First-principles data

crystal	symmetry	case	functional	remark	energy relative to the C2/m order with 65% unlike pairs [meV/atom]
WSeS	C2/m	C2/m order with 55% unlike pairs	BEEF-vdW	doubtful: it includes the strain energy of another functional's geometry	2.229
WSeTe	P-3m1	C2/m order with 10% unlike pairs	r2SCAN+D3(BJ)	-	16.81